DFT results

A surface Ir atom (bonded to 9 Ir, and to N of the adsorbate; 0.1 Å above the adsorbate-free surface's top heavy atom; one of 2 alike) beside intact adsorbed NH2 on bare Ir(111) (coverage 0.98 per nm²) was studied in r²SCAN on r²SCAN+rVV10 geometries, where its Bader charge of Ir (ground state) equals 0.12 e and its Bader charge of Ir (with the core hole, counting its charge) equals -0.03 e.